DFT results

Crystal	Symmetry	Case	Theory	Remark	Result	experiment
RbNa2LaI6	R3	-	WC	doubtful	hole mass (harmonic mean over directions) 1.039 m_e	-
rhombohedral graphite (C)	-	external pressure of 1 GPa	vdW-DF3-opt1	-	computed band gap 0.00 eV	C (phase not stated) at ambient pressure: band gap 5.5 eV (indirect)
Cu2Ga2SeTe3	C2	-	r2SCAN	-	lowest optical phonon at the zone centre (negative if imaginary) 60.78 cm⁻¹	-
orthorhombic MoZr3N4	Pmm2, orthorhombic	-	r2SCAN	-	volume 11.5 Å³/atom	-
tetragonal AlCd2AgTe4	I-42m, tetragonal	+1.5% equibiaxial strain in (001)	HSE06	-	strain normal to the (001) plane -1.978 %	-
2H-AlN	-	-3.6% equibiaxial strain in (10-10)	TPSSh	-	computed band gap 5.29 eV	unstrained AlN (wurtzite, P63mc): band gap 6.2 eV (298 K)
BaB2SiS6	P1	-	PET-MAD-S 1.6 (machine-learned potential)	-	volume 19.3 Å³/atom	-
monoclinic BiMgAu	C2/m, monoclinic	in the unit cell of AgMgBi	PBEsol	-	density of states within about 0.2 eV of the Fermi level 0.314 states/eV per atom	-
hexagonal InNiTi	P63/mmc, hexagonal	-	PBEsol	-	phonon-limited resistivity at 300 K 46.8 μΩ cm	-
trigonal ordered Ga0.75Al0.25P0.25As0.75	P3m1, trigonal	(0001) biaxial strain, ε∥ = +2%, ε⊥ = 0	r2SCAN	-	energy relative to the unstrained cell 10.28 meV/atom; mean in-plane stress, positive in tension 3.550 GPa	-
orthorhombic ordered Ge0.5Si0.5O2	Cmmm, orthorhombic	-	PBEsol	-	computed band gap 3.07 eV	-
cubic ScMg4Sr	F-43m, cubic	-	PET-OMat-S (machine-learned potential)	without LO-TO splitting	highest zone-center phonon frequency 306 cm-1	-